First-principles data

rhombohedral RbBiIn2I6 (R3) | HSE | bulk modulus B_0: 10 GPa
hexagonal Y3CoAl3Sn2 (P-62m) | HSE12s | bulk modulus B_0: 84 GPa
Mg2CuAlSe4 (I-42m) | SOGGA | bulk modulus B_0: 60 GPa
tetragonal ZrPt2Ni (P4/mmm) | SevenNet-l3i5 (machine-learned potential) | bulk modulus B_0: 196 GPa
cubic Ta7Ir (Pm-3) | GGA-PBEsol | bulk modulus B_0: 233 GPa
monoclinic Rb2BaCd2O4 (C2/m) | MACE-MPA-0+D3(BJ) (machine-learned potential) | bulk modulus B_0: 42 GPa
antiperovskite Y3AlC | r²SCAN | bulk modulus B_0: 84 GPa
monoclinic TaTiGeSi3 (C2) | GGA-PBEsol | bulk modulus B_0: 167 GPa